First-principles data

zinc-blende InP in F4̄3m, cubic, nearest-neighbor Va_{In}–Sn_{In} pair, q = -2
functional: DFT-r2SCAN
Q_P (Bader, single atom at r = 4.4 Å from the defect centre): -0.84 e
⟨q_Bader⟩ over 2 In atoms at 4.5 Å from the defect centre: 0.79 e
⟨q_Bader⟩ over 4 In atoms at 5.4 Å from the defect centre: 0.79 e
Q_In (Bader, single atom at r = 6.1 Å from the defect centre): 0.79 e